DFT results

According to DFT (r2SCAN), a Ga atom (bonded to 4 O; 3.08 Å from the defect) at interstitial H (charge +1; as a hydroxyl; nearest metals Ga at 2.4 Å, Zn at 2.4 Å, Zn at 2.5 Å, Zn at 2.8 Å and Ga at 2.9 Å) in amorphous InGaZnO4 (remark: not checked against measurements; a learned potential made the glass; without the cell's charged background, about 0.2 eV higher per unit of positive charge; with the core hole its sign may differ) has an initial-state Ga 1s core-level shift (CLS) from the mean Ga binding energy in the defect-free film of -0.22 eV and a change in the atom's initial-state Ga 1s binding energy on introducing the defect of -0.01 eV.
According to DFT (r2SCAN), a Ga atom (bonded to 4 O; 3.82 Å from the defect) at an O vacancy holding two H (charge 0; as two H on metals; the missing O was bonded to 3 Ga; nearest metals Ga at 1.8 Å, Ga at 1.8 Å, Ga at 2.5 Å, Ga at 3.1 Å and Ga at 3.5 Å) in am-Ga₂O₃ (remark: not checked against measurements; a learned potential made the glass; with the core hole its sign may differ) has an initial-state Ga 1s core-level shift (CLS) from the mean Ga binding energy in the defect-free film of -0.16 eV and a change in the atom's initial-state Ga 1s binding energy on introducing the defect of -0.12 eV.
At the DFT (r2SCAN) level, a Ga atom (bonded to 4 O; 2.56 Å from the defect) at an O vacancy (charge +2; the missing O was bonded to 1 In, 1 Ga and 2 Zn; nearest metals Zn at 2.1 Å, In at 2.5 Å, Ga at 2.6 Å, Zn at 2.7 Å and Zn at 3.5 Å) in amorphous multicomponent oxide with In, Ga and Zn cations in a mole ratio of 4:2:3 (remark: not checked against measurements; a learned potential made the glass; includes a lasting rearrangement of the glass; without the cell's charged background, about 0.2 eV higher per unit of positive charge; with the core hole its sign may differ) shows an initial-state Ga 1s core-level shift (CLS) from the mean Ga binding energy in the defect-free film of 0.25 eV and a change in the atom's initial-state Ga 1s binding energy on introducing the defect of 0.29 eV.
At the DFT (r2SCAN) level, a Ga atom (bonded to 4 O; 3.85 Å from the defect) at an O vacancy (charge +2; the missing O was bonded to 3 In and 1 Zn; nearest metals Zn at 2.1 Å, In at 2.2 Å, In at 2.8 Å, In at 2.9 Å and Ga at 3.1 Å) in amorphous In-Ga-Zn oxide (In:Ga:Zn = 2:1:1) (remark: not checked against measurements; a learned potential made the glass; includes a lasting rearrangement of the glass; without the cell's charged background, about 0.2 eV higher per unit of positive charge; with the core hole its sign may differ) shows an initial-state Ga 1s core-level shift (CLS) from the mean Ga binding energy in the defect-free film of 0.32 eV and a change in the atom's initial-state Ga 1s binding energy on introducing the defect of 0.42 eV.
At the DFT (r2SCAN) level, a Ga atom (bonded to 4 O; 3.25 Å from the defect) at an O vacancy (charge +2; the missing O was bonded to 2 In and 1 Ga; nearest metals Ga at 2.0 Å, Ga at 2.4 Å, In at 2.4 Å, In at 3.0 Å and Ga at 3.0 Å) in amorphous multicomponent oxide with In, Ga and Zn cations in a mole ratio of 1:3:2 (remark: not checked against measurements; a learned potential made the glass; includes a lasting rearrangement of the glass; without the cell's charged background, about 0.2 eV higher per unit of positive charge; with the core hole its sign may differ) shows an initial-state Ga 1s core-level shift (CLS) from the mean Ga binding energy in the defect-free film of 0.18 eV and a change in the atom's initial-state Ga 1s binding energy on introducing the defect of 0.19 eV.
At the DFT (r2SCAN) level, a Ga atom (bonded to 5 O; 3.71 Å from the defect) at interstitial H (charge -1; as H on metal; nearest metals Ga at 1.7 Å, Ga at 1.8 Å, In at 2.7 Å, Zn at 3.0 Å and Ga at 3.3 Å) in amorphous In-Ga-Zn oxide (In:Ga:Zn = 2:1:2) (remark: not checked against measurements; a learned potential made the glass; usually not the lowest form at this charge; without the cell's charged background, about 0.2 eV higher per unit of positive charge; with the core hole its sign may differ) shows an initial-state Ga 1s core-level shift (CLS) from the mean Ga binding energy in the defect-free film of -0.05 eV and a change in the atom's initial-state Ga 1s binding energy on introducing the defect of 0.03 eV.
According to DFT (r2SCAN), a Ga atom (bonded to 5 O; 3.87 Å from the defect) at interstitial H (charge -1; as H on metal; nearest metals Zn at 1.5 Å, Ga at 2.1 Å, In at 3.3 Å, Zn at 3.4 Å and Ga at 3.5 Å) in amorphous In-Ga-Zn oxide (In:Ga:Zn = 1:2:1) (remark: not checked against measurements; a learned potential made the glass; usually not the lowest form at this charge; includes a lasting rearrangement of the glass; without the cell's charged background, about 0.2 eV higher per unit of positive charge; with the core hole its sign may differ) has an initial-state Ga 1s core-level shift (CLS) from the mean Ga binding energy in the defect-free film of -0.04 eV and a change in the atom's initial-state Ga 1s binding energy on introducing the defect of -0.10 eV.
According to DFT (r2SCAN), a Ga atom (bonded to 5 O; to 4 O without the defect; 2.45 Å from the defect) at an O vacancy holding two H (charge +2; as one H on metal and a hydroxyl; the missing O was bonded to 2 In and 1 Ga; nearest metals In at 2.1 Å, In at 2.4 Å, Ga at 2.4 Å, Ga at 3.2 Å and Zn at 3.5 Å) in amorphous multicomponent oxide with In, Ga and Zn cations in a mole ratio of 3:1:2 (remark: not checked against measurements; a learned potential made the glass; without the cell's charged background, about 0.2 eV higher per unit of positive charge; with the core hole its sign may differ) has an initial-state Ga 1s core-level shift (CLS) from the mean Ga binding energy in the defect-free film of -0.04 eV and a change in the atom's initial-state Ga 1s binding energy on introducing the defect of 0.15 eV.